Computed values

1. monoclinic Na4Ba3Ge2N6(100) slab (C2/m, #12): DFT (r2SCAN) surface energy 0.6 J/m2
2. Be3Ta2N4 (P-6m2): DFT (r2SCAN) density 9.60 g/cm³, energy above competing phases 29 meV/atom, cohesive energy 6.39 eV/atom, states at Fermi level 0.01 per eV per atom
3. Ge7Se8 (Amm2): hybrid DFT (HSE06) calculated least direct gap 1.20 eV, calculated band gap with spin-orbit coupling 0.83 eV
4. CuTaVO6 (P21/c): DFT (r2SCAN) shear modulus 65 GPa, Young's modulus 167 GPa